DFT results

P213 PtAl(100) on P42/mnm RuIn3(001)
functional: r²SCAN+rVV10 with HSE06 band edges
remark: this method failed a lab check: a barrier's change between two metals on one substrate
electron barrier: 0.46 eV
hole barrier: 0.10 eV

TiGe2/AlGaAs2(001) stack
functional: r²SCAN with HSE06 band edges
remark: this method failed a lab check: a barrier's change between two contacts on one III–V crystal; this method failed a lab check: a barrier's change between two nitrides or other such compounds on Si or Ge
electron barrier: 0.81 eV
hole barrier: 0.93 eV

IrTe2/ML SnSe contact
functional: r²SCAN+rVV10 with HSE06 band edges
remark: this method failed a lab check: a barrier's change between two contacts, against spectra
electron barrier: 1.29 eV
hole barrier: 0.255 eV

YAg/O-terminated diamond(001) stack
functional: r²SCAN with HSE06 band edges
remark: this method failed its lab check
electron barrier: 4.29 eV
hole barrier: 1.01 eV

S_Ge at the NiGe(010)/Ge(001) interface, at a coverage of 1.55 × 10¹⁴ atoms cm⁻²
functional: HSE06
remark: an idealized interface; the same calculation in r2SCAN failed its lab check
electron barrier: 0.64 eV
hole barrier: 0.11 eV

TiCu/SiGe(110) stack
functional: r²SCAN with HSE06 band edges
remark: this method failed its lab check
electron barrier: 0.45 eV
hole barrier: 0.59 eV

Mo2C/β-Ga2O3(001) stack
functional: r²SCAN with HSE06 band edges
remark: this method failed its lab check
electron barrier: -0.02 eV
hole barrier: 4.21 eV

Ag(001) on a rutile-structured MgF2(100) substrate
functional: r²SCAN+rVV10 with HSE06 band edges
electron barrier: 2.24 eV

Be/AlP(001) stack
functional: r²SCAN with HSE06 band edges
remark: this method failed a lab check: a barrier's change between two contacts on one III–V crystal; this method failed a lab check: a barrier's change between two nitrides or other such compounds on Si or Ge
electron barrier: 0.43 eV
hole barrier: 1.83 eV

amorphous Ti0.7Sc0.3O1.13N0.48 on GaN
functional: r²SCAN with hybrid band edges
remark: a learned potential made the glass; this method failed a lab check: barrier for electrons
electron barrier: 0.097 eV

WSi2(110)/Si(111) junction with Pd replacing W at the interface, at a coverage of 1.95 × 10¹⁴ atoms cm⁻²
functional: r2SCAN
remark: another sort of site lies lower; an idealized interface; this method failed its lab check
electron barrier: 0.31 eV
hole barrier: 0.47 eV

CuAl/β-Ga2O3(100) stack
functional: r²SCAN with HSE06 band edges
remark: this method failed its lab check
electron barrier: -0.01 eV
hole barrier: 4.20 eV

Y3Si5/Si(110) stack, with segregated Sn
functional: r²SCAN with HSE06 band edges
remark: this method failed its lab check
electron barrier: 0.41 eV
hole barrier: 0.70 eV

Ni(001) on a TiO2(110) (brookite type) substrate
functional: r²SCAN+rVV10 with HSE06 band edges
electron barrier: 0.45 eV
observed: Ni on TiO2 (rutile): Schottky barrier for electrons 1.1 eV (film, 298 K, effective barrier, thermally grown oxide on Ti, current-voltage)

Fm-3m TiC(100)/Pmc2_1 AlGaN2(010) [wurtzite (10-10)]
functional: r²SCAN+rVV10 with HSE06 band edges
remark: this method failed a lab check: a barrier's change between two metals on one substrate
electron barrier: 1.96 eV
hole barrier: 2.43 eV

Pnma Nb2C(100)/4H SiC(10-10)
functional: r²SCAN+rVV10 with HSE06 band edges
remark: this method failed a lab check: a barrier's change between two metals on one substrate
electron barrier: 1.79 eV
hole barrier: 1.35 eV